Calculated properties

According to HISS, a nitrogen dangling bond with three Ga neighbours plus an added F atom, near the interface of SiO$_2$ grown on the polar faces of Al$_{0.25}$Ga$_{0.75}$N (1.1 Å into the Al$_{0.25}$Ga$_{0.75}$N from its (000$\bar{1}$) nitrogen-face interface with SiO$_2$ (interface 2)) (remark: one site in one model; the site was built around H, so may be tight; a lower structure may be missing; the passivant doesn't stay bonded at the defect; the defect moves or rebonds away from this site; not checked against measurements) has a passivation reaction energy relative to F$_2$ molecules, with the Fermi level at Al$_{0.25}$Ga$_{0.75}$N midgap (negative if exothermic) of -1.36 eV and a passivation ΔE (exothermic negative) for reaction with HF giving off 1/2 H$_2$, Fermi level at gap center of Al$_{0.25}$Ga$_{0.75}$N of 1.68 eV.